Ta3SrC6 (No. 160) by GGA-PBE → near-Fermi-level density of states (DOS, window half-width ≈ 0.4 eV) 0.346 states/eV per atom
ordered Ge0.5Si2Sn0.5C2 (No. 156), C-site P (site 1 of 4), 1 of 12 replaced by GGA-PBE → near-Fermi-level density of states (DOS, window half-width ≈ 0.4 eV) 0.173 states/eV per atom
Ni2CuInSb (P3m1), neutral In-on-Sb antisite, 30-atom cell by LDA → near-Fermi-level density of states (DOS, window half-width ≈ 0.4 eV) 0.430 states/eV per atom
ordered PdSe1.5S0.5 (No. 4) by SCAN (remark: doubtful) → near-Fermi-level density of states (DOS, window half-width ≈ 0.4 eV) 0.233 states/eV per atom
NiCo3Si8 (No. 221), Si-site In, 1 of 16 replaced by revPBE → near-Fermi-level density of states (DOS, window half-width ≈ 0.4 eV) 0.318 states/eV per atom
tetragonal yttrium dicarbide, neutral vacant Y site, 24-atom host supercell by r²SCAN → near-Fermi-level density of states (DOS, window half-width ≈ 0.4 eV) 0.207 states/eV per atom
MoW2 (No. 164) by GGA-PBEsol → near-Fermi-level density of states (DOS, window half-width ≈ 0.4 eV) 0.523 states/eV per atom
Ta3B2 (P4/mbm), neutral C interstitial, 30-atom cell by LDA → near-Fermi-level density of states (DOS, window half-width ≈ 0.4 eV) 0.268 states/eV per atom
MoTaCN (No. 156), Ta-site Sb (site 3 of 3), 16.7% Sb substitution by SCAN → near-Fermi-level density of states (DOS, window half-width ≈ 0.4 eV) 0.375 states/eV per atom
Ni3Co5Ge5Si3 (No. 6) by GGA-PBE → near-Fermi-level density of states (DOS, window half-width ≈ 0.4 eV) 0.465 states/eV per atom
CuSrP (No. 194), P-site Te, 1 of 8 replaced by r2SCAN+D3(BJ)-ATM (remark: doubtful) → near-Fermi-level density of states (DOS, window half-width ≈ 0.4 eV) 0.203 states/eV per atom
211 MAX phase AlTi2C, neutral Ti-on-Al antisite defect, 32-atom host supercell by GGA-PBEsol → near-Fermi-level density of states (DOS, window half-width ≈ 0.4 eV) 0.535 states/eV per atom
NbHf3N4 (No. 12) by GGA-PBE → near-Fermi-level density of states (DOS, window half-width ≈ 0.4 eV) 0.305 states/eV per atom
AlInCu (No. 38), In-site Hg (next to 9 Al, 4 Cu and 2 In), 8.33% Hg substitution by GGA-PBE → near-Fermi-level density of states (DOS, window half-width ≈ 0.4 eV) 0.338 states/eV per atom
rutile-type iridium oxide by GGA-PBEsol → near-Fermi-level density of states (DOS, window half-width ≈ 0.4 eV) 0.468 states/eV per atom
MoTaC2 (No. 187), C-site N, 1 of 24 replaced by LDA → near-Fermi-level density of states (DOS, window half-width ≈ 0.4 eV) 0.475 states/eV per atom
cubic palladium diselenide, neutral vacant Se site, 24-atom host supercell by GGA-PBE → near-Fermi-level density of states (DOS, window half-width ≈ 0.4 eV) 0.604 states/eV per atom
Ti5NbC3N3 (Cm) by r²SCAN → near-Fermi-level density of states (DOS, window half-width ≈ 0.4 eV) 0.318 states/eV per atom
PbSi3Ge4 (P-4m2) by revPBE → near-Fermi-level density of states (DOS, window half-width ≈ 0.4 eV) 0.082 states/eV per atom
TaNb2MoAl12 (Pmmm), Ge substituting for Al (site 6 of 6), 8.33% Ge by r²SCAN → near-Fermi-level density of states (DOS, window half-width ≈ 0.4 eV) 0.366 states/eV per atom
Co7Fe9 (No. 221), Co-site Zn (site 3 of 3), 1 of 14 replaced by GGA-PBE → near-Fermi-level density of states (DOS, window half-width ≈ 0.4 eV) 0.622 states/eV per atom, spin polarization near E_F -43.62 %, net spin magnetisation per cell 71.49 μ_B, largest on-site spin moment 2.789 μ_B
VSe (vanadium monoselenide), (11-20)-oriented film, ~7 Å thick, outermost Se replaced by S by r²SCAN → near-Fermi-level density of states (DOS, window half-width ≈ 0.4 eV) 0.631 states/eV per atom, spin polarization near E_F 41.59 %, largest on-site spin moment 2.397 μ_B
Ni2PtFe (No. 65), Ni-site Pd, 25% Pd substitution by GGA-PBEsol → near-Fermi-level density of states (DOS, window half-width ≈ 0.4 eV) 1.004 states/eV per atom, spin polarization near E_F -53.91 %, net spin magnetisation per cell 8.779 μ_B, largest on-site spin moment 2.985 μ_B
SnW2NbS8 (No. 187), neutral vacant W site, 36-atom host supercell by rSCAN → near-Fermi-level density of states (DOS, window half-width ≈ 0.4 eV) 0.256 states/eV per atom
CoNiSi4 (Pmmn), neutral N interstitial, 24-atom cell by rSCAN → near-Fermi-level density of states (DOS, window half-width ≈ 0.4 eV) 0.157 states/eV per atom
Ru3Rh (P-6m2) by GGA-PBE → near-Fermi-level density of states (DOS, window half-width ≈ 0.4 eV) 0.937 states/eV per atom
MoVN2 (No. 164), neutral vacant vanadium site, 36-atom host supercell by GGA-PBE → near-Fermi-level density of states (DOS, window half-width ≈ 0.4 eV) 0.443 states/eV per atom
ordered Ti2In0.5Al0.5C (No. 187), neutral Al-on-Ti antisite defect (site 1 of 2), 32-atom host supercell by GGA-PBEsol → near-Fermi-level density of states (DOS, window half-width ≈ 0.4 eV) 0.400 states/eV per atom
ordered Sn0.5Ge0.5 (No. 164), Ge-site P, 1 of 18 replaced by GGA-PBEsol → near-Fermi-level density of states (DOS, window half-width ≈ 0.4 eV) 0.277 states/eV per atom
hcp Co (P63/mmc), Fe substituting for Co, under -3% of biaxial strain in the (0001) plane, 4.17% Fe by GGA-PBE → near-Fermi-level density of states (DOS, window half-width ≈ 0.4 eV) 0.975 states/eV per atom, spin polarization near E_F -60.05 %, net spin magnetisation per cell 39.82 μ_B, largest on-site spin moment 2.522 μ_B
NbZrHfTe6, nanosheet by GGA-PBE (remark: doubtful) → near-Fermi-level density of states (DOS, window half-width ≈ 0.4 eV) 0.469 states/eV per atom
CoMg2 (No. 180) by GGA-PBEsol → near-Fermi-level density of states (DOS, window half-width ≈ 0.4 eV) 0.640 states/eV per atom, spin polarization near E_F -30.61 %, largest on-site spin moment 1.129 μ_B